## hydroxylated (-111) surface of monoclinic HfO2 with terminal and bridging OH coverages of 2.3 and 2.3 nm⁻², respectively, reaction O-H* + Ru(EtCp)2 → O-Ru(EtCp)* + EtCpH (Ru(EtCp)2 = bis(ethylcyclopentadienyl)ruthenium) at a full inhibitor layer of (dimethylamino)trimethylsilane (bound by SiMe3(NMe2) + H* → SiC3H9* + C2H7N; 3.1 per nm²), cell footprint 1.31 nm², gas pressure set to 10 Pa
transition-state theory on optB88-vdW//r²SCAN+rVV10 results
remark: not checked against measurements; crowded by its periodic images; from a constrained structure, not a true saddle; the final products' energy is unknown; with estimated vibrations
log10 of the net rate per site in s⁻¹, ignoring competing reactions (150 °C): -64.9
log10 of the net rate per site in s⁻¹, ignoring competing reactions (250 °C): -52.8
log10 of the net rate per site in s⁻¹, ignoring competing reactions (350 °C): -44.5

## amorphous WO3 with 4.1 OH per nm² (a model of tungsten's native oxide), carrying the product of O-H* + Ru(EtCp)(dmpd) → O-Ru(EtCp)* + Hdmpd, reaction Ru(EtCp)* + H2 → RuH(EtCp)* + H* (with that H on an atom that held the fragment), cell footprint 1.46 nm², gas pressure set to 10 Pa
transition-state theory on r²SCAN+rVV10 results
remark: not checked against measurements; one patch of a glass that a learned potential made; the adsorbed and transition states count from slightly different forms of the surface; the precursor's own reaction is doubtful; the product can fall back, so it assumes a further step that takes 1 s; the reference surface relaxed to a lower form
log10 of the net rate per site in s⁻¹, ignoring competing reactions (150 °C): -14.4
log10 of the net rate per site in s⁻¹, ignoring competing reactions (250 °C): -13.6
log10 of the net rate per site in s⁻¹, ignoring competing reactions (350 °C): -13.1
log10 of the net rate per site in s⁻¹, ignoring competing reactions (450 °C): -12.8

## bare Pt(111), reaction C4H9S* + H2 → BuSH + H* at a full inhibitor layer of butanethiol (bound by BuSH → C4H9S* + ½ H2; 5.4 per nm²), 1.67 nm² cell, gas at 10 Pa
transition-state theory on rev-vdW-DF2//r²SCAN+rVV10 results
remark: r2SCAN+rVV10 missed its lab check on layers' densities and losses; a lower path may exist; the loss may only thin the layer; the reference surface relaxed to a lower form
log10 of the net rate per site in s⁻¹, ignoring competing reactions (150 °C): -6.0
log10 of the net rate per site in s⁻¹, ignoring competing reactions (250 °C): -4.3
log10 of the net rate per site in s⁻¹, ignoring competing reactions (350 °C): -3.0
log10 of the net rate per site in s⁻¹, ignoring competing reactions (450 °C): -2.1

## bare W(110), reaction Hf(NMe2)4 → C8H23HfN4* + H* (by C-H scission; Hf(NMe2)4 = tetrakis(dimethylamido)hafnium) at a full inhibitor layer of acetone (bound by acetone → C3H5O* + ½ H2; 4.7 per nm²), less one molecule per cell,, 1.48 nm² cell, gas at 10 Pa
transition-state theory on r²SCAN+rVV10 results
remark: not checked against measurements; assumes that the H is carried off; with estimated vibrations
log10 of the net rate per site in s⁻¹, ignoring competing reactions (150 °C): -3.5
log10 of the net rate per site in s⁻¹, ignoring competing reactions (250 °C): -4.1
log10 of the net rate per site in s⁻¹, ignoring competing reactions (350 °C): -4.5

## clean TiN(100) surface, reaction C2H5S* → C2H5* + S* at a full inhibitor layer of diethyl sulfide (bound by Et2S → C2H5S* + C2H5*; 2.2 per nm²), surface cell area 1.78 nm²
transition-state theory on rev-vdW-DF2//r²SCAN+rVV10 results
remark: r2SCAN+rVV10 missed its lab check on layers' densities and losses; the product can fall back, so it assumes a further step that takes 1 s; the products may lie far above their lowest places; the reference surface relaxed to a lower form; with estimated vibrations
log10 of the net rate per site in s⁻¹, ignoring competing reactions (150 °C): -8.4
log10 of the net rate per site in s⁻¹, ignoring competing reactions (250 °C): -6.8
log10 of the net rate per site in s⁻¹, ignoring competing reactions (350 °C): -5.7
log10 of the net rate per site in s⁻¹, ignoring competing reactions (450 °C): -4.9

## amorphous SiO2 with 4.1 OH per nm², reaction C8H11O2Si* + H2O → C8H12O3Si + H* at a full inhibitor layer of trimethoxy(phenyl)silane (bound by SiPh(OMe)3 + H* → SiC8H11O2* + CH4O; 2.1 per nm²), 1.45 nm² cell, gas at 10 Pa
transition-state theory on rev-vdW-DF2//r²SCAN+rVV10 results
remark: r2SCAN+rVV10 missed its lab check on layers' densities and losses; a higher saddle may lie on the way; one patch of a glass that a learned potential made; the slab has a lower form
log10 of the net rate per site in s⁻¹, ignoring competing reactions (150 °C): -10.8
log10 of the net rate per site in s⁻¹, ignoring competing reactions (250 °C): -8.8
log10 of the net rate per site in s⁻¹, ignoring competing reactions (350 °C): -7.4
log10 of the net rate per site in s⁻¹, ignoring competing reactions (450 °C): -6.3

## hydroxylated hexagonal La2O3(0001), with 10.0 OH per nm², reaction O-H* + Ru(tmm)(CO)3 → O-Ru(CO)3(tmm·H)* (Ru(tmm)(CO)3 = tricarbonyl(trimethylenemethane)ruthenium), 1.20 nm² cell, gas at 10 Pa
transition-state theory on optB88-vdW//r²SCAN+rVV10 results
remark: r2SCAN+rVV10 missed its lab check on sticking probabilities; includes a rearrangement of the surface; the product can fall back, so it assumes a further step that takes 1 s; the saddle may be that of another motion; the slab has a lower form; the surface has many forms, and lower ones may exist; with estimated vibrations
log10 of the net rate per site in s⁻¹, ignoring competing reactions (150 °C): -10.3
log10 of the net rate per site in s⁻¹, ignoring competing reactions (250 °C): -11.2
log10 of the net rate per site in s⁻¹, ignoring competing reactions (350 °C): -11.9
log10 of the net rate per site in s⁻¹, ignoring competing reactions (450 °C): -12.3

## non-crystalline TiO2 (OH coverage 4.1 nm⁻²) carrying the adduct of O-H* + Mo(cht)(CO)3 → O-Mo(CO)3(cht·H)*, reaction Mo(CO)3(cht·H)* + H2 → MoH(CO)3* + cht·H2, cell footprint 1.46 nm², gas pressure set to 10 Pa
transition-state theory on rev-vdW-DF2//r²SCAN+rVV10 results
remark: not checked against measurements; one patch of a glass that a learned potential made; with estimated vibrations
log10 of the net rate per site in s⁻¹, ignoring competing reactions (150 °C): -10.1
log10 of the net rate per site in s⁻¹, ignoring competing reactions (250 °C): -7.7
log10 of the net rate per site in s⁻¹, ignoring competing reactions (350 °C): -6.0
log10 of the net rate per site in s⁻¹, ignoring competing reactions (450 °C): -4.8

## clean Ru(0001) surface, reaction Hf(NMe2)4 → Hf(NMe2)3* + NMe2* (Hf(NMe2)4 = tetrakis(dimethylamido)hafnium) at a full inhibitor layer of diethyl disulfide (bound by Et2S2 → 2 C2H5S*; 2.5 per nm²), less one molecule per cell,, cell footprint 1.57 nm², gas pressure set to 10 Pa
transition-state theory on r²SCAN+rVV10 results
remark: not checked against measurements; the product can fall back, so it assumes a further step that takes 1 s; with estimated vibrations
log10 of the net rate per site in s⁻¹, ignoring competing reactions (150 °C): -3.6
log10 of the net rate per site in s⁻¹, ignoring competing reactions (250 °C): -6.7
log10 of the net rate per site in s⁻¹, ignoring competing reactions (350 °C): -8.8

## clean Cu(111) surface, reaction C6H13S* → C6H13* + S* at a full inhibitor layer of hexanethiol (bound by HexSH → C6H13S* + ½ H2; 6.1 per nm²), surface cell area 1.48 nm²
transition-state theory on rev-vdW-DF2//r²SCAN+rVV10 results
remark: r2SCAN+rVV10 missed its lab check on layers' densities and losses; the product can fall back, so it assumes a further step that takes 1 s; the products may lie far above their lowest places; with estimated vibrations
log10 of the net rate per site in s⁻¹, ignoring competing reactions (150 °C): -15.2

## wurtzite-type CoO(0001) surface with a bridging OH coverage of 5.7 nm⁻² (model of the native oxide of Co), reaction Ru(tmm)(CO)3 → C7H5O3Ru* + H* (by C-H scission; Ru(tmm)(CO)3 = tricarbonyl(trimethylenemethane)ruthenium) at a full inhibitor layer of butanethiol (bound by BuSH + OH* → C4H9S* + H2O; 5.7 per nm²), cell footprint 1.40 nm², gas pressure set to 10 Pa
transition-state theory on rev-vdW-DF2//r²SCAN+rVV10 results
remark: not checked against measurements; a structure isn't fully relaxed; from a constrained structure, not a true saddle; the final products' energy is unknown; this method nearly closes the oxide's gap; with estimated vibrations
log10 of the net rate per site in s⁻¹, ignoring competing reactions (150 °C): -75.0
log10 of the net rate per site in s⁻¹, ignoring competing reactions (250 °C): -60.8
log10 of the net rate per site in s⁻¹, ignoring competing reactions (350 °C): -51.1

## amorphous MoO3 with 4.1 OH per nm² (a model of molybdenum's native oxide), carrying the product of O-H* + Ru(EtCp)2 → O-Ru(EtCp)* + EtCpH, reaction Ru(EtCp)* + H2 → RuH(EtCp)* + H* (with that H on an atom that held the fragment), 1.46 nm² cell, gas at 10 Pa
transition-state theory on rev-vdW-DF2//r²SCAN+rVV10 results
remark: not checked against measurements; from a constrained structure, not a true saddle; its electronic state is in doubt; one patch of a glass that a learned potential made; the product can fall back, so it assumes a further step that takes 1 s; the reference surface relaxed to a lower form; with estimated vibrations
log10 of the net rate per site in s⁻¹, ignoring competing reactions (150 °C): -12.1
log10 of the net rate per site in s⁻¹, ignoring competing reactions (250 °C): -11.8
log10 of the net rate per site in s⁻¹, ignoring competing reactions (350 °C): -11.5
log10 of the net rate per site in s⁻¹, ignoring competing reactions (450 °C): -11.4

## dimerized Si(100)-(2×1) slab bearing one OH per dimer along one side of the row and one H per dimer along the other, reaction Si-H* + MoCl5 → Si-Cl* + MoHCl4 at a full inhibitor layer of (dimethylamino)trimethylsilane (bound by SiMe3(NMe2) + H* → SiC3H9* + C2H7N; 3.4 per nm²), less one molecule per cell,, cell footprint 1.18 nm², gas pressure set to 10 Pa
transition-state theory on optB88-vdW//r²SCAN+rVV10 results
remark: not checked against measurements; an electron may have moved between the precursor and the surface; an unconfirmed saddle; with estimated vibrations
log10 of the net rate per site in s⁻¹, ignoring competing reactions (250 °C): -2.6
log10 of the net rate per site in s⁻¹, ignoring competing reactions (400 °C): -2.0
log10 of the net rate per site in s⁻¹, ignoring competing reactions (550 °C): -1.7

## bare Mo(110), reaction [C6H17N2Si]* + Mo(CO)6 → [C6H17N2Si]Mo(CO)5* + CO at a full inhibitor layer of bis(dimethylamino)dimethylsilane (bound by SiMe2(NMe2)2 → SiC6H17N2* + ½ H2; 2.0 per nm²), 1.54 nm² cell, gas at 10 Pa
transition-state theory on optB88-vdW//r²SCAN+rVV10 results
remark: not checked against measurements; an unconfirmed saddle; other bonds change too; with estimated vibrations
log10 of the net rate per site in s⁻¹, ignoring competing reactions (150 °C): -19.5
log10 of the net rate per site in s⁻¹, ignoring competing reactions (250 °C): -16.5
log10 of the net rate per site in s⁻¹, ignoring competing reactions (350 °C): -14.4

## Cu2O(100) with a bridging OH density of 5.6 nm⁻², as a model of the native oxide on Cu, reaction O-H* + MoO2(acac)2 → O-MoO2(acac)* + Hacac (MoO2(acac)2 = bis(acetylacetonato)dioxomolybdenum), cell footprint 1.43 nm², gas pressure set to 10 Pa
transition-state theory on optB88-vdW//r²SCAN+rVV10 results
remark: r2SCAN+rVV10 missed its lab check on sticking probabilities; a lower path may exist; a structure isn't fully relaxed; crowded by its periodic images; the saddle covers only part of the step
log10 of the net rate per site in s⁻¹, ignoring competing reactions (150 °C): 4.1
log10 of the net rate per site in s⁻¹, ignoring competing reactions (250 °C): 4.0
log10 of the net rate per site in s⁻¹, ignoring competing reactions (350 °C): 3.2
log10 of the net rate per site in s⁻¹, ignoring competing reactions (450 °C): 2.3

## amorphous Si3N4 with 4.3 NH2 and 4.3 NH per nm², reaction [C2H4S2]H* + Hf(NMe2)4 → [C2H4S2]Hf(NMe2)3* + HNMe2 (Hf(NMe2)4 = tetrakis(dimethylamido)hafnium) at a full inhibitor layer of 1,2-ethanedithiol (bound by ethanedithiol + NH2* → C2H5S2* + NH3; 3.4 per nm²), less one molecule per cell,, 1.16 nm² cell, gas at 10 Pa
transition-state theory on rev-vdW-DF2//r²SCAN+rVV10 results
remark: not checked against measurements; its edge-sharing tetrahedra may be unusually reactive; one patch of a glass that a learned potential made; the reference layer relaxed to a lower form; the slab has a lower form; with estimated vibrations
log10 of the net rate per site in s⁻¹, ignoring competing reactions (150 °C): 2.8
log10 of the net rate per site in s⁻¹, ignoring competing reactions (250 °C): 1.6
log10 of the net rate per site in s⁻¹, ignoring competing reactions (350 °C): 0.8

## Si0.5Ge0.5(100)-p(2×2) (bare surface, buckled dimers), reaction Si3H8 → Si2H5* + SiH3*, cell footprint 1.22 nm², gas pressure set to 10 Pa
transition-state theory on optB88-vdW//r²SCAN+rVV10 results
remark: r2SCAN+rVV10 missed its lab check on sticking probabilities; a lower path may exist; one random arrangement of the alloy; with estimated vibrations
log10 of the net rate per site in s⁻¹, ignoring competing reactions (150 °C): -0.3
log10 of the net rate per site in s⁻¹, ignoring competing reactions (250 °C): -0.5
log10 of the net rate per site in s⁻¹, ignoring competing reactions (350 °C): -0.6
log10 of the net rate per site in s⁻¹, ignoring competing reactions (450 °C): -0.7

## amorphous Al2O3 with 7.2 OH per 100 Å² of surface, reaction MoCl5 → MoCl4* + Cl* at a full inhibitor layer of (dimethylamino)dimethyl(3,3,3-trifluoropropyl)silane (bound by SiMe2(C2H4CF3)(NMe2) + H* → SiC5H10F3* + C2H7N; 1.8 per nm²), cell footprint 1.11 nm², gas pressure set to 10 Pa
transition-state theory on HSE06-D3(BJ)//r²SCAN+rVV10 results
remark: not checked against measurements; a product has no bond to the surface, and might desorb; a surface atom is drawn up, over an unknown barrier; an unconfirmed saddle; one patch of a glass that a learned potential made; other bonds change too; the product can fall back, so it assumes a further step that takes 1 s; the slab has a lower form; with estimated vibrations
log10 of the net rate per site in s⁻¹, ignoring competing reactions (250 °C): -3.1
log10 of the net rate per site in s⁻¹, ignoring competing reactions (400 °C): -3.0
log10 of the net rate per site in s⁻¹, ignoring competing reactions (550 °C): -3.9

## bare Co(0001), reaction CoCp(CO)2 → Co(C5H5)(CO)* + CO* (CoCp(CO)2 = dicarbonyl(cyclopentadienyl)cobalt) at a full inhibitor layer of aniline (bound by aniline → C6H6N* + ½ H2; 2.0 per nm²), less one molecule per cell,, 1.47 nm² cell, gas at 10 Pa
transition-state theory on rev-vdW-DF2//r²SCAN+rVV10 results
remark: not checked against measurements; from a constrained structure, not a true saddle; with estimated vibrations
log10 of the net rate per site in s⁻¹, ignoring competing reactions (150 °C): 4.3
log10 of the net rate per site in s⁻¹, ignoring competing reactions (250 °C): 4.2
log10 of the net rate per site in s⁻¹, ignoring competing reactions (350 °C): 4.1

## adsorbate-free (010) face of NiSi (Miller indices referred to the Pnma cell with b shortest), reaction Hf(NMe2)4 → Hf(NMe2)3* + NMe2* (with further changes of bonds; Hf(NMe2)4 = tetrakis(dimethylamido)hafnium), cell footprint 1.13 nm², gas pressure set to 10 Pa
transition-state theory on r²SCAN+rVV10 results
remark: this method missed its lab check on sticking probabilities; a lower path may exist; crowded by its periodic images; other bonds change too; the product can fall back, so it assumes a further step that takes 1 s; the slab has a lower form
log10 of the net rate per site in s⁻¹, ignoring competing reactions (150 °C): 1.7
log10 of the net rate per site in s⁻¹, ignoring competing reactions (250 °C): 3.5
log10 of the net rate per site in s⁻¹, ignoring competing reactions (350 °C): 3.2
log10 of the net rate per site in s⁻¹, ignoring competing reactions (450 °C): 2.8

## model ruthenium native oxide, disordered RuO2 on Ru(0001), OH density 3.8 per nm², reaction hexyne → C6H10* (in which its C bonds to the surface's O; hexyne = 3-hexyne), cell footprint 1.57 nm², gas pressure set to 10 Pa
transition-state theory on optB88-vdW//r²SCAN+rVV10 results
remark: r2SCAN+rVV10 missed its lab check on sticking probabilities; its electronic state is in doubt; one patch of a glass that a learned potential made; with estimated vibrations
log10 of the net rate per site in s⁻¹, ignoring competing reactions (150 °C): 2.6
log10 of the net rate per site in s⁻¹, ignoring competing reactions (250 °C): 2.0
log10 of the net rate per site in s⁻¹, ignoring competing reactions (350 °C): 1.5
log10 of the net rate per site in s⁻¹, ignoring competing reactions (450 °C): 1.3